Computed values

Within LDA, Ni2CoSi6(100) surface (space group Immm) (slab thickness = 5.6 Å) is found to have a workfunction of 5.1 eV. Within PBE, tungsten digermanide(001) surface (space group I4/mmm) (slab thickness = 8.3 Å) is found to have a workfunction of 4.5 eV.